Calculated properties

Calculations on the band of the Si-O stretch of OH bonded to Hf and Si (one mode per cell) at the reacting site before the step O-HfCl3* + H2 → O-HfHCl2* + HCl (earlier: HfCl4 binds at O-H and loses Cl as HCl) on Q³ α-cristobalite SiO₂(101) surface (4.9 SiOH nm⁻²) (1.6 nm² cell) with r²SCAN+rVV10 (remark: such values missed their lab check in r2SCAN+rVV10; less sure, as it couples to atoms that were held) yield a harm. freq. of 829 1/cm and an ω_harm (D in place of H) of 808 1/cm.